Computed values

Formula, Symmetry, System, Theory, Result
Cu, Fm-3m, -, TM, density of states within about 0.2 eV of the Fermi level 0.298 states/eV per atom; mean Fermi velocity 10.85 10⁵ m/s
La2NBi, P4/nmm, -, r²SCAN, density of states within about 0.2 eV of the Fermi level 0.080 states/eV per atom
Pt-Co-In compound Pt2CoIn, No. 123, cell parameters taken from Pt2AuIn, PBEsol, density of states within about 0.2 eV of the Fermi level 1.281 states/eV per atom; mean Fermi velocity 1.964 10⁵ m/s; spin polarisation near the Fermi level -80.71 %; largest spin moment on one atom 1.782 μB
Ba-Au-In-Sn compound BaAu2InSn, No. 119, -, r²SCAN, "density of states within about 0.2 eV of the Fermi level 0.445 states/eV per atom; Drude plasma energy (mean over directions) 5.019 eV; Drude plasma energy (in the basal plane) 5.566 eV; Drude plasma energy (along c) 3.690 eV; resistivity times mean free path, ρλ (mean over directions) 15.03 10⁻¹⁶ Ω m²; resistivity times mean free path, ρλ (in the basal plane) 12.04 10⁻¹⁶ Ω m²"
ordered ZnGa0.5Al0.5, No. 12, -, LAK, density of states within about 0.2 eV of the Fermi level 0.282 states/eV per atom; mean Fermi velocity 14.47 10⁵ m/s
Lu-Zr-Zn-Cd compound LuZrZnCd, No. 139, -, MS-PBEl, density of states within about 0.2 eV of the Fermi level 0.903 states/eV per atom
SrNiZnGe2, I4mm, -, r2SCAN+rVV10, density of states within about 0.2 eV of the Fermi level 0.423 states/eV per atom
RbAgAlF6, C2, -, HSE06, density of states within about 0.2 eV of the Fermi level 0.545 states/eV per atom
L1₁-ordered CuPt, -, -, r2SCAN+SOC, density of states within about 0.2 eV of the Fermi level 0.403 states/eV per atom; mean Fermi velocity 7.183 10⁵ m/s
Sc-Rh-Pt-Zn compound ScRhPtZn, No. 216, -, LDA, density of states within about 0.2 eV of the Fermi level 0.432 states/eV per atom; mean Fermi velocity 3.807 10⁵ m/s
ordered Hg0.5Zn0.5SnTe2, No. 12, -, r²SCAN, density of states within about 0.2 eV of the Fermi level 0.383 states/eV per atom
Ge3SiTiW, No. 38, -, r²SCAN, "density of states within about 0.2 eV of the Fermi level 0.351 states/eV per atom; Drude plasma energy (mean over directions) 5.097 eV; resistivity times mean free path, ρλ (mean over directions) 13.27 10⁻¹⁶ Ω m²"